- manganese nickel zinc nitride MnNi2ZnN in P4/mmm: DFT (r2SCAN) absorption of a small sphere in water (400 to 700 nm) 15 μm²/μm³, absorption of a small sphere in water (700 to 1350 nm) 7.2 μm²/μm³
- Mg6Pt5Ag in P2/m: DFT (r2SCAN) absorption of a small sphere in water (400 to 700 nm) 19 μm²/μm³, absorption of a small sphere in water (700 to 1350 nm) 4.2 μm²/μm³
- Sc-Mg-Pd-Ga compound ScMgPd2Ga2 in P-3m1: DFT (r2SCAN) absorption of a small sphere in water (400 to 700 nm) 23 μm²/μm³, absorption of a small sphere in water (700 to 1350 nm) 5.5 μm²/μm³
- Sr-Pt-Cu-Ga compound Sr2Pt3CuGa4 in P-4m2: DFT (r2SCAN) absorption of a small sphere in water (400 to 700 nm) 27 μm²/μm³, absorption of a small sphere in water (700 to 1350 nm) 4.7 μm²/μm³
- barium silver chloride BaAg2Cl6 in Immm: r2SCAN+rVV10 absorption of a small sphere in water (400 to 700 nm) 18 μm²/μm³, absorption of a small sphere in water (700 to 1350 nm) 22 μm²/μm³
- HfVCAs in P63mc: DFT (r2SCAN) absorption of a small sphere in water (400 to 700 nm) 14 μm²/μm³, absorption of a small sphere in water (700 to 1350 nm) 4.8 μm²/μm³
- Mg-Au-Zn compound Mg2AuZn in Fm-3m: DFT (r2SCAN) absorption of a small sphere in water (400 to 700 nm) 5.7 μm²/μm³, absorption of a small sphere in water (700 to 1350 nm) 1.8 μm²/μm³
- Mn-Ni-Ir compound MnNi2Ir in P4/mmm: DFT (r2SCAN) absorption of a small sphere in water (400 to 700 nm) 9.9 μm²/μm³, absorption of a small sphere in water (700 to 1350 nm) 4.0 μm²/μm³
- Pd-Au-Zn compound Pd4Au3Zn2 in C2/m: DFT (r2SCAN) absorption of a small sphere in water (400 to 700 nm) 20 μm²/μm³, absorption of a small sphere in water (700 to 1350 nm) 5.3 μm²/μm³
- Pd-Au-In compound PdAu4In2 in Cmmm: DFT (r2SCAN) absorption of a small sphere in water (400 to 700 nm) 19 μm²/μm³, absorption of a small sphere in water (700 to 1350 nm) 3.7 μm²/μm³
- Hf-Pd-Al compound HfPd2Al5 in I4/mmm: DFT (r2SCAN) absorption of a small sphere in water (400 to 700 nm) 12 μm²/μm³, absorption of a small sphere in water (700 to 1350 nm) 3.9 μm²/μm³
- calcium magnesium nitride Ca6Mg2N in Fm-3m: DFT (r2SCAN) absorption of a small sphere in water (400 to 700 nm) 43 μm²/μm³, absorption of a small sphere in water (700 to 1350 nm) 8.8 μm²/μm³
- Th2OsAg in P21/m: DFT (r2SCAN) absorption of a small sphere in water (400 to 700 nm) 13 μm²/μm³, absorption of a small sphere in water (700 to 1350 nm) 5.4 μm²/μm³
- Sr-Mg-Ir compound Sr2Mg3Ir2 in C2/m: DFT (r2SCAN) absorption of a small sphere in water (400 to 700 nm) 23 μm²/μm³, absorption of a small sphere in water (700 to 1350 nm) 6.6 μm²/μm³
- Ti2VIr2CuAl2 in P-4m2: DFT (r2SCAN) absorption of a small sphere in water (400 to 700 nm) 8.7 μm²/μm³, absorption of a small sphere in water (700 to 1350 nm) 3.3 μm²/μm³
- Mg-Rh-Ga compound Mg8RhGa2 in C2/m: DFT (r2SCAN) absorption of a small sphere in water (400 to 700 nm) 11 μm²/μm³, absorption of a small sphere in water (700 to 1350 nm) 3.8 μm²/μm³
- ZrPd6Cu5 in Cmmm: DFT (r2SCAN) absorption of a small sphere in water (400 to 700 nm) 13 μm²/μm³, absorption of a small sphere in water (700 to 1350 nm) 4.7 μm²/μm³
- ytterbium osmium silicide YbOs2Si2 in I4/mmm: DFT (r2SCAN) absorption of a small sphere in water (400 to 700 nm) 19 μm²/μm³, absorption of a small sphere in water (700 to 1350 nm) 8.8 μm²/μm³
- Sr-In-Sn compound SrIn6Sn in Cmmm: DFT (r2SCAN) absorption of a small sphere in water (400 to 700 nm) 7.8 μm²/μm³, absorption of a small sphere in water (700 to 1350 nm) 1.6 μm²/μm³
- Mn-Pt-Sn compound MnPt6Sn in P4/mmm: DFT (r2SCAN) absorption of a small sphere in water (400 to 700 nm) 11 μm²/μm³, absorption of a small sphere in water (700 to 1350 nm) 3.7 μm²/μm³
- Hf-Ti-In compound HfTiIn2 in P4/mmm: DFT (r2SCAN) absorption of a small sphere in water (400 to 700 nm) 15 μm²/μm³, absorption of a small sphere in water (700 to 1350 nm) 5.6 μm²/μm³
- BaMg2Ag3 in Cmcm: DFT (r2SCAN) absorption of a small sphere in water (400 to 700 nm) 29 μm²/μm³, absorption of a small sphere in water (700 to 1350 nm) 3.7 μm²/μm³
- YMgIr in P-62m: DFT (r2SCAN) absorption of a small sphere in water (400 to 700 nm) 15 μm²/μm³, absorption of a small sphere in water (700 to 1350 nm) 4.0 μm²/μm³
- Zr-Zn-Sn compound Zr3Zn4Sn2 in C2/m: DFT (r2SCAN) absorption of a small sphere in water (400 to 700 nm) 12 μm²/μm³, absorption of a small sphere in water (700 to 1350 nm) 4.9 μm²/μm³